Computed values

Crystal, Space group, Case, Functional, Result
trigonal Cu₂Pt₃, "P3̄m1, #164", -, rSCAN, electronic density of states near the Fermi level (within about 0.2 eV) 1.169 states/eV per atom
monoclinic PtPdTe₂S₂, "Pm, #6", +0.8% biaxial strain in the (001) plane, r²SCAN+D3(BJ), unit-cell parameter a 4.892 Å; lattice constant b 3.845 Å; c 6.602 Å; D_calc 8.303 g/cm3; average distance from each atom to its closest neighbor 2.526 Å; shortest S–neighbor distance in the first coordination shell 2.458 Å